Calculated properties

At the r²SCAN+U level, PtMoO4 in I-4 shows an enthalpy of formation of -1.37 eV atom⁻¹.